GGA-PBEsol predicts that defect-pyrochlore CaHfO3 (stress-free) (remark: not checked against measurements; the defect-pyrochlore cell is probably only metastable; the defect-pyrochlore cell is partly reconstructed; the defect-pyrochlore cell's phonons weren't tested) has a total energy referenced to the perovskite polymorph of 1077.5 meV per formula unit.
HSE06 on r2SCAN+rVV10 geometries gives AgNbO₃ (defect pyrochlore) (fully relaxed) (remark: not checked against measurements; functionals give different forms of the defect-pyrochlore cell; the defect-pyrochlore cell's phonons weren't tested) a total energy referenced to the perovskite polymorph of 127.8 meV per formula unit.
DFT-LDA gives 4H hexagonal SrTiO3 (stress-free) (remark: not checked against measurements; the 4H hexagonal cell's phonons weren't tested) a total energy referenced to the perovskite polymorph of 491.7 meV per formula unit.
HSE06 on r2SCAN+rVV10 geometries predicts that CaGeO₃ (defect pyrochlore) (fully relaxed) (remark: not checked against measurements; the defect-pyrochlore cell's phonons weren't tested) has a total energy referenced to the perovskite polymorph of 1252.0 meV per formula unit.
r2SCAN+rVV10 predicts that BiAlO₃ (4H) (fully relaxed) (remark: not checked against measurements; the 4H hexagonal cell's phonons weren't tested) has a total energy referenced to the perovskite polymorph of 206.0 meV per formula unit.
HSE06 on r2SCAN+rVV10 geometries gives CaZrO₃ (4H) (fully relaxed) (remark: not checked against measurements; the 4H hexagonal cell's phonons weren't tested) a total energy referenced to the perovskite polymorph of 472.9 meV per formula unit.
GGA-PBEsol gives SrZrO₃ (defect pyrochlore) (fully relaxed) (remark: not checked against measurements; the defect-pyrochlore cell's phonons weren't tested) a total energy referenced to the perovskite polymorph of 1475.3 meV per formula unit.